{"formula": "MnPt5", "sg": "Cmmm", "xc": "r2SCAN+DMFT at 600 K with a fixed double counting", "relative change in ρ at one-tenth of the assumed scattering rate [%]": 69}
{"formula": "L10 MnPd", "sg": "P4/mmm", "xc": "r2SCAN+DMFT at 600 K with a fixed double counting", "relative change in ρ at one-tenth of the assumed scattering rate [%]": 12, "S²σ (paramagnetic, DMFT, T = 600 K) [μW/(cm K²)]": 5.0, "paramagnetic DMFT electronic thermal conductivity at 600 K [W/(m K)]": 13.3}
{"formula": "Co12Mn5Y2", "sg": "R-3m", "xc": "r2SCAN+DMFT at 600 K with a fixed double counting", "relative change in ρ at one-tenth of the assumed scattering rate [%]": 6, "S²σ (paramagnetic, DMFT, T = 600 K) [μW/(cm K²)]": 0.0, "paramagnetic DMFT electronic thermal conductivity at 600 K [W/(m K)]": 14.3}
{"formula": "Fe13Pt3", "sg": "Pm-3m", "case": "double counting: fixed, bands: r2scan, kelvin: 600", "xc": "r2SCAN+DMFT at 600 K with a fixed double counting", "relative change in ρ at one-tenth of the assumed scattering rate [%]": 9, "S²σ (paramagnetic, DMFT, T = 600 K) [μW/(cm K²)]": 0.0, "paramagnetic DMFT electronic thermal conductivity at 600 K [W/(m K)]": 17.9}
{"formula": "Ga5Mn4Ru", "sg": "P4/mmm", "xc": "r2SCAN+DMFT at 600 K with a fixed double counting", "relative change in ρ at one-tenth of the assumed scattering rate [%]": 12, "S²σ (paramagnetic, DMFT, T = 600 K) [μW/(cm K²)]": 0.1, "paramagnetic DMFT electronic thermal conductivity at 600 K [W/(m K)]": 9.1}
{"formula": "Zr3VFe8", "sg": "R3m", "xc": "r2SCAN+DMFT at 600 K with a fixed double counting", "relative change in ρ at one-tenth of the assumed scattering rate [%]": 18, "S²σ (paramagnetic, DMFT, T = 600 K) [μW/(cm K²)]": 0.0, "paramagnetic DMFT electronic thermal conductivity at 600 K [W/(m K)]": 14.6}
{"formula": "inverse Heusler AlCoFe2", "case": "double counting: fixed, bands: r2scan, kelvin: 600", "xc": "r2SCAN+DMFT at 600 K with a fixed double counting", "relative change in ρ at one-tenth of the assumed scattering rate [%]": 1, "S²σ (paramagnetic, DMFT, T = 600 K) [μW/(cm K²)]": 1.4, "paramagnetic DMFT electronic thermal conductivity at 600 K [W/(m K)]": 7.4}
{"formula": "Heusler Co2SiTi", "xc": "r2SCAN+DMFT at 600 K with a fixed double counting", "relative change in ρ at one-tenth of the assumed scattering rate [%]": 47}
{"formula": "AlFe4Ge", "sg": "C2/m", "xc": "r2SCAN+DMFT at 600 K with a fixed double counting", "relative change in ρ at one-tenth of the assumed scattering rate [%]": 8, "S²σ (paramagnetic, DMFT, T = 600 K) [μW/(cm K²)]": 0.0, "paramagnetic DMFT electronic thermal conductivity at 600 K [W/(m K)]": 12.5}
{"formula": "MnPd4", "sg": "I4/m", "case": "double counting: fixed, bands: pbesol, kelvin: 600", "xc": "PBEsol+DMFT at 600 K with a fixed double counting", "relative change in ρ at one-tenth of the assumed scattering rate [%]": 74}
{"formula": "LaMn4Si4Y3", "sg": "P4mm", "xc": "r2SCAN+DMFT at 600 K with a fixed double counting", "relative change in ρ at one-tenth of the assumed scattering rate [%]": 6, "S²σ (paramagnetic, DMFT, T = 600 K) [μW/(cm K²)]": 0.6, "paramagnetic DMFT electronic thermal conductivity at 600 K [W/(m K)]": 6.9}
{"formula": "Co4GeMn3", "sg": "R-3m", "case": "double counting: fixed, bands: r2scan, kelvin: 600", "xc": "r2SCAN+DMFT at 600 K with a fixed double counting", "relative change in ρ at one-tenth of the assumed scattering rate [%]": 3, "S²σ (paramagnetic, DMFT, T = 600 K) [μW/(cm K²)]": 0.5, "paramagnetic DMFT electronic thermal conductivity at 600 K [W/(m K)]": 8.6}
{"formula": "ZrAl3-type MnPd3", "xc": "r2SCAN+DMFT at 600 K with a fixed double counting", "relative change in ρ at one-tenth of the assumed scattering rate [%]": 50}
{"formula": "Mg3MnNi8", "sg": "R3m", "xc": "r2SCAN+DMFT at 600 K with a fixed double counting", "relative change in ρ at one-tenth of the assumed scattering rate [%]": 53}
{"formula": "MnPd7", "sg": "Fm-3m", "xc": "r2SCAN+DMFT at 600 K with a fixed double counting", "relative change in ρ at one-tenth of the assumed scattering rate [%]": 76}
{"formula": "MnO6RuSr2", "sg": "I4/m", "xc": "PBEsol+DMFT at 600 K", "relative change in ρ at one-tenth of the assumed scattering rate [%]": 4, "paramagnetic DMFT electronic thermal conductivity at 600 K [W/(m K)]": 0.6}
{"formula": "Ba4Cu3Mn2O4S4", "sg": "Ibam", "case": "double counting: following, bands: r2scan, kelvin: 600", "xc": "r2SCAN+DMFT at 600 K", "relative change in ρ at one-tenth of the assumed scattering rate [%]": 7, "S²σ (paramagnetic, DMFT, T = 600 K) [μW/(cm K²)]": 0.0, "paramagnetic DMFT electronic thermal conductivity at 600 K [W/(m K)]": 0.6}
{"formula": "Ga6Hf3Mn2", "sg": "Pmmn", "xc": "r2SCAN+DMFT at 600 K with a fixed double counting", "relative change in ρ at one-tenth of the assumed scattering rate [%]": 4, "S²σ (paramagnetic, DMFT, T = 600 K) [μW/(cm K²)]": 0.0, "paramagnetic DMFT electronic thermal conductivity at 600 K [W/(m K)]": 8.1}
{"formula": "Al4Co5Fe", "sg": "P4/mmm", "xc": "r2SCAN+DMFT at 600 K with a fixed double counting", "relative change in ρ at one-tenth of the assumed scattering rate [%]": 43, "S²σ (paramagnetic, DMFT, T = 600 K) [μW/(cm K²)]": 1.5, "paramagnetic DMFT electronic thermal conductivity at 600 K [W/(m K)]": 13.2}
{"formula": "Mn3Sn2", "sg": "Pnma", "xc": "r2SCAN+DMFT at 600 K with a fixed double counting", "relative change in ρ at one-tenth of the assumed scattering rate [%]": 1, "S²σ (paramagnetic, DMFT, T = 600 K) [μW/(cm K²)]": 0.1, "paramagnetic DMFT electronic thermal conductivity at 600 K [W/(m K)]": 6.5}
{"formula": "HoFe2Si2", "sg": "I4/mmm", "xc": "r2SCAN+DMFT at 600 K with a fixed double counting", "relative change in ρ at one-tenth of the assumed scattering rate [%]": 28, "paramagnetic DMFT electronic thermal conductivity at 600 K [W/(m K)]": 13.3}
{"formula": "Fe8Ir", "sg": "I4/mmm", "xc": "r2SCAN+DMFT at 600 K with a fixed double counting", "relative change in ρ at one-tenth of the assumed scattering rate [%]": 11, "S²σ (paramagnetic, DMFT, T = 600 K) [μW/(cm K²)]": 0.0, "paramagnetic DMFT electronic thermal conductivity at 600 K [W/(m K)]": 20.3}
{"formula": "FeMn3Si4", "sg": "R3", "xc": "r2SCAN+DMFT at 600 K with a fixed double counting", "relative change in ρ at one-tenth of the assumed scattering rate [%]": 40, "paramagnetic DMFT electronic thermal conductivity at 600 K [W/(m K)]": 7.2}
{"formula": "θ-Al13Fe4", "xc": "r2SCAN+DMFT at 600 K with a fixed double counting", "relative change in ρ at one-tenth of the assumed scattering rate [%]": 77}
{"formula": "Ni2MnGa", "sg": "I4/mmm", "xc": "r2SCAN+DMFT at 600 K with a fixed double counting", "relative change in ρ at one-tenth of the assumed scattering rate [%]": 27, "S²σ (paramagnetic, DMFT, T = 600 K) [μW/(cm K²)]": 0.0, "paramagnetic DMFT electronic thermal conductivity at 600 K [W/(m K)]": 13.2}